First-principles data

- CH3C(CH2)CH2/Mo(111) adsorption system: rev-vdW-DF2 Bader charge on the adsorbate (net) -0.71 e, work function shift on adsorption at 1 adsorbate per 1.2 nm² -0.38 eV, largest harmonic frequency of the adsorbed species 3060 cm-1
- Ru(cymene)(chd) adsorbed on Ru(0001) precovered with 3.8 NH per nm², 1.59 nm² cell, chd: 1,3-cyclohexadiene, cymene: p-cymene: rev-vdW-DF2 Bader charge on the adsorbate (net) -0.03 e, ΔΦ_ads -0.33 eV, largest harmonic frequency of the adsorbed species 3075 cm-1
- Ta(NtBu)(NEtMe)3 adsorbed on hydroxylated α-Al2O3(0001), with 15.3 bridging OH per nm², molecular adsorbate, areal density 0.73 nm⁻²: r²SCAN+rVV10 Bader charge on the adsorbate (net, positive for electron loss) 0.03 e, change in vacuum level on adsorption -0.12 eV
- BuOH adsorbed on α-cristobalite SiO2(101) with 4.9 single silanols per nm², molecular adsorbate, areal density 0.61 nm⁻²: r²SCAN+rVV10 Bader charge on the adsorbate (net, positive for electron loss) 0.04 e, change in vacuum level on adsorption -0.33 eV